HSE06 run on Zn3RuO4 (space group I4/mmm, No. 139) finished: theoretical E_gap = 0.39 eV